DFT results

With PBEsol, we obtain for a bismuth substitutional on tin (Bi_Sn) in SnHgTi2 (#47) (25% Bi doping) a lattice constant a of 3.020 Å, a cell parameter along the b axis of 4.114 Å, a c-axis length of 5.956 Å, a doped-site bond distance d_avg, averaged over the 12 nearest neighbours of 3.002 Å and a volume change per atom of 1.657 %. Calculations on Ga3PAsSb (P3m1) with PBEsol yield a lattice constant a of 4.058 Å and a c-axis length of 9.965 Å.